Simulation summary

Formula & Space group & System & Theory & Remark & Result \\
\hline
hexagonal TaC & P$\bar{6}$2m & - & rVV10 & - & N(E) within ~0.4 eV of E$_{F}$ 0.577 states/eV per atom \\
hexagonal Pt$_{3}$Pd$_{3}$Ge$_{2}$Si & P$\bar{6}$ & - & AM05 & doubtful: it includes the strain energy of another functional's geometry & formation energy per atom -0.6 eV/atom \\
monoclinic Co$_{2}$SnGe & P2$_{1}$/c & (010) facet, d$_{slab}$ = 9.4 Å & DFT-PBEsol & - & N(E) within ~0.2 eV of E$_{F}$ 0.759 states/eV per atom \\
RbAu2PSe4 & I222 & (100) surface, 12.8 Å film & DFT-HSE06 & - & surface energy 0.2 J/m² \\
tetragonal Hg$_{2}$SSe & I$\bar{4}$2d & (110) facet, d$_{slab}$ = 12.7 Å & DFT-PBEsol & - & electron affinity 5.0 eV \\
orthorhombic Ti$_{5}$TaCo$_{6}$ & Cmmm & - & MACE-MPA-0 (machine-learned potential) & - & incompressibility 166 GPa \\
A15 Ta3Au & Pm-3n & Be substituting for Au, 1 in 8 & DFT-r2SCAN & - & N(E) within ~0.4 eV of E$_{F}$ 0.944 states/eV per atom \\
MgGeAs2 & I-42d & Zn substituting for Mg, 1 in 8 & r²SCAN+rVV10+SOC & doubtful: it includes the strain energy of another functional's geometry & substitution energy 0.7 eV \\
cubic Mo$_{15}$Co & Pm$\bar{3}$m & tantalum atom occupying a molybdenum lattice site ($\mathrm{Ta_{Mo}}$) (site 4 of 4), 1 of 30 replaced & DFT-PBEsol & - & N(E) within ~0.4 eV of E$_{F}$ 0.771 states/eV per atom; spin polarisation near the Fermi level -3.20 %; total spin magnetic moment of the cell 3.277 μ_B; max. atomic spin moment m$_{s}$ 1.299 μ_B \\
Mg3Cd3Se4Te2 & P3m1 & Bi substituting for Se (site 1 of 4), 1 in 16 & DFT-PBEsol & doubtful: the moment doesn't fit the electron count, so bands are partly filled on this k-mesh & total spin magnetic moment of the cell 0.556 μ_B; max. atomic spin moment m$_{s}$ 0.141 μ_B \\
orthorhombic SrCu$_{2}$Al$_{3}$ & Cmcm & neutral aluminum vacancy defect ($\mathrm{Vac_{Al}}$) (7-fold site), 24-atom cell, μ$_{i}$ = μ$_{i}$(pure element) & DFT-r2SCAN & - & formation energy E$_{f}$ 1.9 eV \\
tetragonal LaCu$_{2}$GeSi & I4mm & neutral copper-on-silicon antisite ($\mathrm{Cu_{Si}}$), 25-atom cell, μ$_{i}$ = μ$_{i}$(pure element) & PET-MAD-S 1.6 (machine-learned potential) & - & formation energy E$_{f}$ 1.1 eV \\
monoclinic LaThPt$_{4}$Si$_{4}$ & C2/m & - & DFT-HSE06 & - & N(E) within ~0.4 eV of E$_{F}$ 0.414 states/eV per atom \\
monoclinic Sc$_{6}$GeSe$_{2}$S$_{3}$ & C2/m & lutetium atom occupying a scandium lattice site ($\mathrm{Lu_{Sc}}$) (site 2 of 2), 1 of 18 replaced & DFT-r2SCAN & - & unit cell dimension a 6.561 Å; cell length b 11.37 Å; lattice parameter c 6.565 Å; mean distance between the dopant and its 6 nearest neighbours 2.710 Å; atomic volume change ΔΩ/Ω$_{0}$ 0.654 % \\
tetragonal La$_{2}$Fe$_{2}$GeSi & P4mm & neutral germanium vacancy defect ($\mathrm{Vac_{Ge}}$), 24 atoms per supercell & DFT-r2SCAN & - & N(E) within ~0.4 eV of E$_{F}$ 0.925 states/eV per atom \\
Ba2BiTaO6 & R-3 & Ni substituting for Ta, 1 in 4 & r²SCAN+rVV10 & - & substitution energy 8.7 eV \\
CaRu2GeAs & I4mm & (100) surface, 6.3 Å film & vdW-DF3-opt2 & doubtful: it includes the strain energy of another functional's geometry & surface energy 1.8 J/m² \\
orthorhombic Ni$_{3}$V$_{2}$O$_{8}$ & Cmce & hafnium atom occupying a vanadium lattice site ($\mathrm{Hf_{V}}$), 1 of 4 replaced & DFT-r2SCAN & - & unit cell dimension a 5.882 Å; cell length b 11.49 Å; lattice parameter c 8.291 Å; mean distance between the dopant and its 4 nearest neighbours 1.956 Å; atomic volume change ΔΩ/Ω$_{0}$ 2.301 % \\
monoclinic Ni$_{2}$PtF$_{8}$ & C2/m & (001) facet, d$_{slab}$ = 12.5 Å & DFT-r2SCAN & not the ground state & max. atomic spin moment m$_{s}$ 1.745 μ_B \\
orthorhombic CsRb$_{3}$Ca$_{2}$H$_{8}$ & Amm2 & - & revM06 & doubtful: it includes the strain energy of another functional's geometry & ΔE$_{mix}$ vs. I4/mmm Cs$_{2}$CaH$_{4}$ and I4/mmm Rb$_{2}$CaH$_{4}$ 3.885 meV per atom \\
rhombohedral Y$_{2}$CI$_{2}$ & R$\bar{3}$m & - & DFT (LDA) & - & electron effective mass 0.41 m₀ \\
orthorhombic Ni$_{10}$InSn$_{5}$ & Immm & - & HSE03 & doubtful: it includes the strain energy of another functional's geometry & ΔE$_{mix}$ vs. Cmmm Ni$_{5}$In$_{3}$ and Cmmm Ni$_{5}$Sn$_{3}$ -2.690 meV per atom \\
rhombohedral AuSn$_{3}$Te$_{4}$ & R3m & neutral carbon at an interstitial site ($\mathrm{C_{i}}$), 32 atoms per supercell & HSEsol & - & N(E) within ~0.4 eV of E$_{F}$ 0.338 states/eV per atom \\
tetragonal Zr$_{3}$In & I4/mmm & hafnium atom occupying a zirconium lattice site ($\mathrm{Hf_{Zr}}$) (site 1 of 2), 1 of 27 replaced & DFT-r2SCAN & - & unit cell dimension a 4.369 Å; lattice parameter c 9.431 Å; mean distance between the dopant and its 12 nearest neighbours 3.166 Å; atomic volume change ΔΩ/Ω$_{0}$ -0.147 % \\
monoclinic Nb$_{5}$Ru & C2/m & molybdenum atom occupying a niobium lattice site ($\mathrm{Mo_{Nb}}$) (site 1 of 3), 1 of 20 replaced & DFT-HSE06 & doubtful: it includes the strain energy of another functional's geometry & substitution energy 0.4 eV \\
orthorhombic Ta$_{4}$CoNi & Cmme & - & MACE-MPA-0 (machine-learned potential) & - & formation energy per atom -0.2 eV/atom \\
monoclinic Hf$_{3}$Ta$_{2}$S$_{2}$Se$_{8}$ & Cm & neutral hafnium vacancy defect ($\mathrm{Vac_{Hf}}$) (site 3 of 3), 30-atom cell, μ$_{i}$ = μ$_{i}$(pure element) & rVV10 & doubtful: it relaxed to a cell whose proportions differ from the given one's by over 8% & formation energy E$_{f}$ 4.7 eV \\
monoclinic CaP$_{2}$N$_{4}$ & Cc & neutral calcium vacancy defect ($\mathrm{Vac_{Ca}}$), 28 atoms per supercell & DFT-PBEsol & doubtful & total spin magnetic moment of the cell 0.202 μ_B; max. atomic spin moment m$_{s}$ 0.036 μ_B \\
rhombohedral In$_{3}$Ga$_{2}$P$_{4}$Sb & R3m & (11$\bar{2}$0) facet, d$_{slab}$ = 8.2 Å & vdW-DF3-opt2 & - & electron affinity 4.1 eV \\
hexagonal Sc$_{5}$Si$_{3}$ & P6$_{3}$/mcm & tin atom occupying a scandium lattice site ($\mathrm{Sn_{Sc}}$) (15-fold site), 1 of 20 replaced & DFT-r2SCAN & - & N(E) within ~0.4 eV of E$_{F}$ 0.581 states/eV per atom \\
rhombohedral MoBiF$_{6}$ & R$\bar{3}$ & neutral bismuth-on-molybdenum antisite ($\mathrm{Bi_{Mo}}$), 32-atom cell, μ$_{i}$ = μ$_{i}$(pure element) & DFT-HSE06 & doubtful: it includes the strain energy of another functional's geometry & formation energy E$_{f}$ 0.8 eV \\
monoclinic Mg$_{4}$TeSeCl$_{4}$ & C2/m & - & MACE-MPA-0+D3(BJ) (machine-learned potential) & - & mean atomic volume 23 Å^3/atom \\